First-principles data

Crystal & Theory & Remark & Substitutional magnesium energy relative to the most stable magnesium state there [eV] & ΔE(Mg_Al–V_Al) vs. the lowest-energy Mg configuration there [eV] & Energy of interstitial or interstitialcy Mg above the most favourable Mg configuration there [eV] \\
\hline
Mg diffusion along the Σ19 (331)[1-10] symmetric tilt grain boundary in fcc Al & DFT (r2SCAN) & this method missed its lab check & 0.00 & 0.22 & 0.39 \\